crystal, symmetry, functional, magnetic moment [μB per atom]
rhombohedral CaPb4Te5, R-3m, r2SCAN+rVV10, 0.00
rhombohedral RbBiSnSe3, R3m, r2SCAN+rVV10, 0.00
orthorhombic Cs2MnS2, Ibam, r²SCAN, 0.00
Ba2CoSbO6, C2/c, PBE+U, 0.00
LaMgAuP2, P3m1, r²SCAN, 0.00
NaTlHg2F6, Pmc21, r2SCAN+rVV10, 0.00
tetragonal Ba4Fe2Te4Br5, I4/m, r2SCAN+rVV10, 0.00
orthorhombic NaMg2AlTe4, Pmn21, HSEsol, 0.00